TaWRu3 [Cmcm] by PET-MAD-S 1.6 (machine-learned potential) -> energy of formation -0.11 eV/atom
Ag2SnSeTe2 [Cmc2_1] by r2SCAN -> energy of formation -0.19 eV/atom
TiZrW2Si2 [I4mm] by HSE06 -> energy of formation -0.52 eV/atom
ZrTi4VN6 [R3] by r2SCAN+SOC -> energy of formation -1.69 eV/atom
LaPtGe2Si [I4mm] by AM05 -> energy of formation -0.84 eV/atom
Rh3PdGa2 [P2/m] by optPBE-vdW -> energy of formation -0.41 eV/atom
Mg3Cd3Zn4Sn2 [I4/mmm] by r2SCAN -> energy of formation 0.03 eV/atom
In2Al3As3Sb2 [R3m] by rSCAN (remark: doubtful: it includes the strain energy of another functional's geometry) -> energy of formation -0.35 eV/atom
TaMo2 [P4/mmm] by LDA -> energy of formation -0.16 eV/atom
Zr3O [R-3c] by SevenNet-l3i5 (machine-learned potential) -> energy of formation -1.37 eV/atom
W4Cu [I4/mmm] by PBEsol -> energy of formation 0.26 eV/atom
RuAl2 [Fddd] by r2SCAN -> energy of formation -0.78 eV/atom
CdAg2ZrS4 [I-4] by PBEsol -> energy of formation -0.69 eV/atom
Hf2Ti2Al3 [P6/mmm] by PBEsol -> energy of formation -0.29 eV/atom
SbTaO4 [I41/a] by MACE-MPA-0+D3(BJ) (machine-learned potential) -> energy of formation -2.32 eV/atom
CsNa2P [R-3m] by PET-MAD-S 1.6 (machine-learned potential) -> energy of formation -0.38 eV/atom
HfTi2Ga3 [P-3m1] by HSE06 (remark: doubtful: it includes the strain energy of another functional's geometry) -> energy of formation -0.30 eV/atom
Rb2ZrClI4Br [I4mm] by r2SCAN+rVV10+SOC -> energy of formation -1.84 eV/atom
LaSc2Mg3 [P4/mmm] by r2SCAN -> energy of formation -0.06 eV/atom
ZnHgPb2O6 [R3] by SevenNet-l3i5+D3(BJ) (machine-learned potential) -> energy of formation -0.88 eV/atom
CsHgBiF6 [P312] by HSE06 -> energy of formation -2.22 eV/atom
In2Ga2As3Sb [Amm2] by r2SCAN+SOC -> energy of formation -0.33 eV/atom
TaPtGa [F-43m] by RPA@r2SCAN -> energy of formation -0.62 eV/atom
MgHfZrPd [P4mm] by PET-OMat-S (machine-learned potential) -> energy of formation -0.40 eV/atom
Sc2Cd2C [R-3m] by r2SCAN+D3(BJ)+SOC (remark: doubtful: it includes the strain energy of another functional's geometry) -> energy of formation -0.46 eV/atom
CsKCu2Cd2S4 [Cmm2] by PET-OMAD-S (machine-learned potential) -> energy of formation -0.70 eV/atom
K2SnHfSe4 [P2/m] by SOGGA -> energy of formation -1.08 eV/atom
NaCdSb [P4/nmm] by PBEsol -> energy of formation -0.30 eV/atom
Ti2In [Cmcm] by PBEsol -> energy of formation -0.18 eV/atom
Y2SH4 [R-3m] by LDA -> energy of formation -1.34 eV/atom
MgMnPt4Au2N2 [I4/mmm] by r2SCAN (remark: not the ground state) -> energy of formation -0.05 eV/atom
Zr4PtCu [I422] by PET-OMAD-S (machine-learned potential) -> energy of formation -0.46 eV/atom